Fe6GeB2 in Immm; DFT-r2SCAN; minimum B–B interatomic distance: 1.76 angstrom; nearest-neighbour Fe–B distance: 2.10 angstrom; nearest-neighbour Fe–Ge distance: 2.39 angstrom
Ba2RhCu in Amm2; DFT-r2SCAN; nearest-neighbour Rh–Cu distance: 2.49 angstrom; nearest-neighbour Ba–Rh distance: 3.04 angstrom; nearest-neighbour Ba–Cu distance: 3.14 angstrom
FeNb2B2 in P4/mbm; DFT-r2SCAN; minimum B–B interatomic distance: 1.80 angstrom; nearest-neighbour Nb–B distance: 2.40 angstrom; nearest-neighbour Fe–B distance: 2.41 angstrom
In2Ni4YLa in Pmm2; DFT-r2SCAN; minimum Ni–Ni interatomic distance: 2.49 angstrom; nearest-neighbour Ni–In distance: 2.59 angstrom; nearest-neighbour La–Ni distance: 2.66 angstrom; nearest-neighbour Y–Ni distance: 2.69 angstrom
CdTl2LiBr5 in Cmc21; r2SCAN+rVV10; nearest-neighbour Li–Br distance: 2.44 angstrom; nearest-neighbour Cd–Br distance: 2.72 angstrom; nearest-neighbour Tl–Br distance: 3.18 angstrom
BiSr4NTe in I4mm; r2SCAN+rVV10; nearest-neighbour Sr–N distance: 2.49 angstrom; nearest-neighbour Sr–Te distance: 3.37 angstrom; nearest-neighbour Sr–Bi distance: 3.41 angstrom
Re2VSe4 in P1; DFT-r2SCAN; nearest-neighbour V–Se distance: 2.46 angstrom; nearest-neighbour Re–Se distance: 2.50 angstrom
(NH4)2HPO3·H2O in P21/c; r2SCAN+rVV10; nearest-neighbour H–O distance: 0.98 angstrom; nearest-neighbour N–H distance: 1.03 angstrom; nearest-neighbour H–P distance: 1.42 angstrom; nearest-neighbour P–O distance: 1.53 angstrom
Pd2HgRb3F9 in P-3m1; DFT-r2SCAN; nearest-neighbour Pd–F distance: 2.15 angstrom; nearest-neighbour Hg–F distance: 2.27 angstrom; nearest-neighbour Rb–F distance: 3.07 angstrom
Cu2ZnSI2 in Cmc21; r2SCAN+rVV10; nearest-neighbour Cu–S distance: 2.21 angstrom; nearest-neighbour Zn–S distance: 2.26 angstrom; nearest-neighbour Cu–I distance: 2.62 angstrom
face-centered cubic Ba; DFT-r2SCAN; minimum Ba–Ba interatomic distance: 4.56 angstrom
Nb3MnMg4N8 in R-3m; DFT-r2SCAN; nearest-neighbour Nb–N distance: 2.13 angstrom; nearest-neighbour Mn–N distance: 2.17 angstrom; nearest-neighbour Mg–N distance: 2.20 angstrom